NaCl·H2O (space group Pmma) | r²SCAN+rVV10 | bulk modulus K 25 GPa